Simulation summary

W(C2H5) adsorbed on W(110) by rev-vdW-DF2 → q_Bader(ads) -0.22 e, adsorption-induced work function change at a coverage of one adsorbate per 1.14 nm² -0.85 eV, wavenumber of the stiffest harmonic adsorbate mode 3015 1/cm
thermal-mode ALD of MoSi2, step 1 MoI4, step 2 SiH4, on the Si-terminated tetragonal MoSi2(112) growth surface, doses: 10 Pa for 2 s then 100 Pa for 10 s, with 5 s purges by a mean-field microkinetic model on optB88-vdW//rev-vdW-DF2 (worse than guessing on published processes) (remark: this model missed its lab check; growth from the precursor alone may be false; saturation is unsure, as dense layers rebuild the surface; no growth of MoSi2, with solid MoI2 favoured; that may be false, as this functional puts deposition too far uphill; not yet steady) → net growth per cycle (GPC) of Mo at 100 °C 0.012 atoms/nm², net growth per cycle (GPC) of Si at 100 °C -0.011 atoms/nm²
baddeleyite (zirconium(IV) oxide), C incorporated on the O sublattice (C_O), charge -1, spin 1/2, on the O site with 4 Zr at a mean 2.21 Å, about C1 symmetry, nucleus: O with 4 Zr at 2.16 to 2.25 Å, 2.69 Å from the atom with the most spin by r2SCAN on HSE06 geometries (remark: this charge is never the stable one; in a test radical the isotropic part was over 25% off the all-electron value) → ¹⁷O hyperfine coupling (Axx + Ayy + Azz)/3 -11.0 MHz, anisotropic ¹⁷O hyperfine coupling constant b (A∥ = a + 2b) -5.38 MHz
rutile TiO2 supercell (8 formula units) containing 1 oxygen vacancy and 2 Y substituting for Ti, (101) film strained to lattice-match RuO2, minimum-energy configuration among those sampled, P1 space group by DFT-LDA (remark: not checked against measurements; the rutile cell is partly reconstructed) → E(strained) − E(stress-free) 76.7 meV per formula unit, average in-plane stress (tensile positive) -3.0 GPa, imposed in-plane lattice strain via the basal cell edge (+ = tensile) -5.65 %, film in-plane strain set through cell parameter c (positive in tension) -0.73 %